r2SCAN meta-GGA run on Zr₃Cu₄Sn₆ (I4/mmm) finished: Bader partial charge averaged over Zr sites = 1.36 e, Bader partial charge averaged over Cu sites = -0.27 e, Bader partial charge averaged over Sn sites = -0.50 e
r2SCAN+U run on RbNa₂TiF₆ (Pnnm) finished: Bader partial charge averaged over Rb sites = 0.91 e, Bader partial charge averaged over Na sites = 0.91 e, Bader partial charge averaged over Ti sites = 2.20 e, Bader partial charge averaged over F sites = -0.82 e
r2SCAN meta-GGA run on Hf₂Ni₄GaAl (P-3m1) finished: Bader partial charge averaged over Hf sites = 1.69 e, Bader partial charge averaged over Ni sites = -1.26 e, Bader partial charge averaged over Ga sites = 0.01 e, Bader partial charge averaged over Al sites = 1.66 e
r2SCAN+U run on Sr₄CrTa₃O₁₂ (Im-3m) finished: Bader partial charge averaged over Sr sites = 1.63 e, Bader partial charge averaged over Cr sites = 1.85 e, Bader partial charge averaged over Ta sites = 2.74 e, Bader partial charge averaged over O sites = -1.38 e